Simulation summary

crystal & symmetry & system & method & remark & result & measured \\
\hline
Cd1 Co2 La4 Zn2 & No. 10 & - & DFT (PBEsol) & - & density of states within about 0.4 eV of the Fermi level 0.896 states/eV per atom & - \\
Cr3PdN & R-3m & Ni substituting for Pd, 1 in 7 & DFT (PBEsol) & doubtful & change in volume per atom -0.678 % & - \\
D022 vanadium trialuminide & - & Si-on-vanadium substitution (Si$_\text{V}$), sublattice concentration 1/9 & rev-vdW-DF2 & - & density of states within about 0.4 eV of the Fermi level 0.451 states/eV per atom & - \\
B2 Cr1 V1 & No. 38 & W-on-vanadium substitution (W$_\text{V}$), sublattice concentration 1/7 & optB86b-vdW & - & density of states within about 0.4 eV of the Fermi level 0.556 states/eV per atom & - \\
W2Mo3S9Se & - & sheet & r²SCAN+D3(BJ)-ATM & doubtful & ionization energy 5.87 eV & - \\
uranium diarsenide (UAs$_{2}$) & No. 129 & (100) surface, 7.8 Å thin film & PBEsol+SOC & - & work function 4.27 eV & - \\
S2 Se1 Y4 & No. 166 & (11-20) surface, 3.8 Å thin film & BEEF-vdW & doubtful: it includes the strain energy of another functional's geometry & surface energy 1.03 J/m2 & - \\
Al1 In4 P4 Sb1 & No. 119 & Se-on-P substitution (SeP) (next to 4 In), sublattice concentration 1/12 & DFT (r2SCAN) & - & substitution energy 0.37 eV & - \\
Zn3 Zr2 & No. 127 & neutral missing Zn atom (VZn) (4-fold site), supercell of 30 atoms & vdW-DF2 & - & density of states within about 0.4 eV of the Fermi level 0.611 states/eV per atom & - \\
Co2 P2 Ti1 & No. 164 & Fe-on-Co substitution (FeCo), x_Fe = 25% & PBEsol+DMFT & - & largest lasting moment of a d shell in the paramagnet 0.313 μB; largest instantaneous moment of a d shell 1.700 μB & - \\
Al2 Au1 Zr1 & No. 63 & - & DFT (PBEsol) & - & volume 17.5 Å³/atom & - \\
Co3 Pd1 Ti4 & No. 166 & - & vdW-DF-cx & - & density of states within about 0.4 eV of the Fermi level 1.290 states/eV per atom; spin polarisation near the Fermi level 2.28 %; largest spin moment on one atom 0.583 μB & - \\
Rh3Cu & P-6m2 & neutral Rh vacancy (next to 3 Cu and 9 Rh), 36-atom cell & HISS & doubtful: the average over energy may be far from the value at the Fermi level itself, and can even change the other way & density of states within about 0.4 eV of the Fermi level 0.871 states/eV per atom & - \\
Au1 Bi1 Sr2 & - & slab model of the (110) surface, approximately 8 Å thick, with Sb on the outermost Bi sites & HSE12s+SOC & doubtful: the gap is so narrow that the bands may be crossed or inverted & theoretical smallest direct gap 0.317 eV & - \\
ordered Hf$_{0.5}$Ti$_{0.5}$O$_{2}$ & No. 30 & - & DFT-LDA & - & theoretical widest gap near the Fermi level 3.138 eV; theoretical gap between filled and empty levels 3.138 eV & Hf0.5Ti0.5O2 (orthorhombic, Pbcn): optical gap = 3.42 eV (nanostructure, nanocrystalline sputtered film, allowed indirect transition, optical transmission) \\
Cr4 N1 & No. 43 & (110) surface, 9.4 Å thin film & hybrid DFT (HSE06) & - & density of states within about 0.2 eV of the Fermi level 0.431 states/eV per atom & - \\
ordered Cs$_{1.5}$Li$_{1.5}$As & No. 166 & Pb-on-Li substitution (PbLi), sublattice concentration 1/12 & DFT (PBEsol) & - & mean distance from the doped site to its 2 nearest neighbours 2.776 Å; change in volume per atom 2.724 % & - \\
Na1 Sm1 Te2 & No. 166 & - & DFT (PBEsol) & - & net magnetic moment 1.26 μB/atom & - \\
In3 P2 Sb1 & No. 156 & neutral native P interstitial (P$_\text{i}$), supercell size: 48 atoms, reference: pure elements & optPBE-vdW & doubtful: it includes the strain energy of another functional's geometry & formation energy 2.46 eV & - \\
Ag1 Au1 In1 & No. 129 & - & DFT (PBEsol) & - & theoretical band gap 0.00 eV & - \\
ordered GeSe$_{0.5}$Te$_{0.5}$ & No. 160 & neutral missing Te atom (VTe), supercell size: 28 atoms, reference: pure elements & optB88-vdW & doubtful: it includes the strain energy of another functional's geometry & formation energy 2.18 eV & - \\
HP3-silicon disulfide & - & - & RS-DDH & - & theoretical widest gap near the Fermi level 4.734 eV; theoretical gap between filled and empty levels 4.734 eV & - \\
As1 Os1 Zr1 & No. 157 & neutral Zr-on-Os antisite (ZrOs), supercell size: 27 atoms, reference: pure elements & DFT (r2SCAN) & - & formation energy 0.08 eV & - \\
FeAu4 & I4/mmm & (001) surface, 9.9 Å film & DFT (r2SCAN) & - & work function 5.08 eV & - \\
O3 Sn1 Zr1 & No. 148 & nanosheet, thickness of 2 layers & GW (G₀W₀@r²SCAN) & - & theoretical band gap 4.20 eV & - \\
Hf1 Pt2 S3 Se3 & No. 156 & Bi-on-Se substitution (BiSe) (site 2 of 3), sublattice concentration 1/12 & DFT (PBEsol) & doubtful: it includes the strain energy of another functional's geometry & substitution energy 2.43 eV & - \\
La2 Ni4 P3 & No. 119 & neutral missing La atom (VLa), supercell of 36 atoms & DFT (PBEsol) & - & density of states within about 0.4 eV of the Fermi level 0.547 states/eV per atom & - \\
ordered In$_{0.875}$Ga$_{0.125}$P & No. 42 & neutral P-on-In antisite (PIn) (site 1 of 3), supercell size: 32 atoms, reference: pure elements & DFT-LDA & doubtful: it includes the strain energy of another functional's geometry & formation energy 2.24 eV & - \\
NaCl-type uranium antimonide & - & (110) surface, 8.6 Å thin film & DFT (PBEsol) & - & net magnetic moment 1.37 μB/atom & - \\
Gd1 O4 Sr2 & No. 55 & (100) surface, 15.3 Å thin film & DFT (PBEsol) & - & density of states within about 0.2 eV of the Fermi level 0.575 states/eV per atom; spin polarisation near the Fermi level 99.96 %; largest spin moment on one atom 6.642 μB & - \\
In1 Ru3 Ta2 & No. 123 & - & rev-vdW-DF2 & - & density of states within about 0.4 eV of the Fermi level 0.802 states/eV per atom & - \\
Ga1 In2 N4 Sc1 & No. 6 & - & RPA@r²SCAN & - & formation energy -0.57 eV/atom & - \\